Computed values

Q: What does HISS give for Pd2Cu2Sn [I4mm]?
A: The volume is 15.0 Å³ per atom.

Q: What does GGA-PBEsol give for La2O6PdZn [R-3, #148]?
A: The hole mass (harmonic mean over directions) is 2.252 m_e, the shear modulus (Hill average) is 50.51 GPa, the Young's modulus (Hill average) is 137.6 GPa, the elastic constant C11 is 252.9 GPa and the elastic constant C12 is 144.3 GPa.